Computed values

interstitial H near the interface of orthorhombic Hf0.5Zr0.5O2(100) on amorphous SiO2, 4.1 Å into the orthorhombic Hf0.5Zr0.5O2 from interface 1, bonded to 1 O at charge +1, bonded to 1 Hf + 1 Zr at charge -1
functional: HISS
remark: one site in one model; shallow levels aren't counted
stable charge q for EF at the VBM of orthorhombic Hf0.5Zr0.5O2: 1 e
favoured charge state with the Fermi level at the conduction band edge of orthorhombic Hf0.5Zr0.5O2: -1 e